Calculated properties

Within PBE, the Pd3Rb2Se4 (010) surface (Fddd) (5.5 Å thin film) is found to have a work function of 3.46 eV. the ordered Zr0.5Ti0.5Si2 (110) surface (F222) (4.3 Å thin film) was studied in PBE (remark: doubtful), where its work function equals 3.65 eV.